DFT-r2SCAN gives tetragonal ordered Na0.5Li0.5GaTe2 (I-4) a r2SCAN-calculated ε_inf of 6.29.
DFT-r2SCAN predicts that Cs3Ta(O2)4 (I-42m) has a cell volume per atom of 19.1 Å3/atom.
phonons alone in PBEsol, at 300 K predicts that NiAs-type TiAs has an electron λ_mfp(300 K) of 3.7 nm.
DFT-r2SCAN gives vacancy-ordered double perovskite PdCs2Br6 a ρ_calc of 4.52 g/cm³, an energy relative to competing phases of -46 meV atom⁻¹ and a crystal binding energy relative to isolated atoms of 2.68 eV per atom.